CsGaH4 [F-43m]
functional: LDA
formation enthalpy: -0.3 eV/atom

Ti2V3Pd [R-3m, no. 166]
functional: MACE-MPA-0 (machine-learned potential)
Hill shear modulus: 48.01 GPa
VRH-averaged elastic modulus E: 131.4 GPa
single-crystal elastic constant C11: 218.0 GPa
single-crystal elastic constant C12: 143.0 GPa
single-crystal elastic constant C13: 128.2 GPa
single-crystal elastic constant C33: 275.1 GPa

Zr2NbTiSi4 [Pm]
functional: HSE06
remark: doubtful: it includes the strain energy of another functional's geometry
formation enthalpy: -0.9 eV/atom

CuIn2PSe2 [I-4m2, no. 119], at 8 GPa
functional: revTPSS
calculated direct band gap: 0.168 eV

Al2STe2 [Imm2, no. 44]
functional: r2SCAN
formation enthalpy: -0.8 eV/atom

HfNi2P2 [P-3m1, no. 164]
functional: WC
formation enthalpy: -0.9 eV/atom

Ag2In2SeSTe2 [C2, no. 5]
functional: HSE06
D_calc: 5.586 g/cm³
average nearest-neighbor distance: 2.613 Å
lattice parameter along the a axis: 13.63 Å
cell length b: 6.374 Å
lattice parameter c: 6.216 Å
∠(a, c) of the conventional cell: 116.6 degrees

InAlB2N4 [Pm], -2.25% uniaxial strain along [001]
functional: PBEsol on HSE06 bands + SOC
orientation-averaged electron mobility at 300 K: 136.3 cm2/V·s
electron mobility along the stress direction at 300 K: 169.2 cm2/V·s
electron mobility μ_e at 300 K averaged over directions normal to the stress axis: 119.8 cm2/V·s

Ta2Ru [I4/mmm]
functional: r2SCAN
formation enthalpy: -0.3 eV/atom

Li2HgBr2I2 [P1, no. 1]
functional: PBEsol
remark: without LO-TO splitting
highest-frequency Γ mode without LO–TO splitting: 346 1/cm

Na3LaO3 [Pm-3m, no. 221]
functional: r²SCAN0
atomic volume: 16 Å3/atom

Pt8NiPd [P4/m, no. 83], +1.6% biaxial strain in the (001) plane
functional: LDA
electronic DOS in a window of about ±0.2 eV centered on the Fermi energy: 1.786 states/eV per atom
spin polarisation near the Fermi level: -16.55 %
maximum local spin moment: 0.651 Bohr magnetons

TaN [Pm-3m]
functional: PBEsol
electronic DOS in a window of about ±0.2 eV centered on the Fermi energy: 0.733 states/eV per atom
Hill shear modulus: 76.17 GPa
VRH-averaged elastic modulus E: 210.5 GPa
single-crystal elastic constant C11: 469.4 GPa
single-crystal elastic constant C12: 211.2 GPa
single-crystal elastic constant C44: 52.73 GPa
measured: TaN (hcp): Young's modulus 575.6 GPa

ordered Cd0.4Zn0.6O [Cm, no. 8], +2.4% uniaxial strain along [100]
functional: PBEsol
lowest optical phonon frequency at Γ (imaginary shown as negative): 57.62 1/cm

HfNbSi2O7 [C2]
functional: r2SCAN
formation enthalpy: -2.8 eV/atom

Cd6Se4TeS [Cm]
functional: r2SCAN
average distance from the Cd site to its 4 nearest neighbors: 2.670 Å

SrCuBr4 [I4/mcm, no. 140]
functional: SCAN
net magnetization: 0.2 μB/atom

MnRh2Ga [Fm-3m, no. 225], -0.75% uniaxial strain along [001]
functional: r²SCAN+rVV10
net magnetization: 1.1 μB/atom

CsRbCaH4 [I4mm, no. 107]
functional: PBEsol+D3(BJ)
atomic volume: 20 Å3/atom

Ti6InGe [P-6m2]
functional: LDA
electronic DOS in a window of about ±0.2 eV centered on the Fermi energy: 0.825 states/eV per atom

SiGeO4 [Pnc2]
functional: r²SCAN+D3(BJ)-ATM
atomic volume: 8 Å3/atom

Ba2In3Ge [R-3m]
functional: LDA
remark: without LO-TO splitting
highest-frequency Γ mode without LO–TO splitting: 169 1/cm

Pt5CdP [P4/mmm, no. 123]
functional: HSE06
remark: without LO-TO splitting
highest-frequency Γ mode without LO–TO splitting: 329 1/cm

CaMgGa3 [I-4m2]
functional: HSE06
lowest optical phonon frequency at Γ (imaginary shown as negative): 92.93 1/cm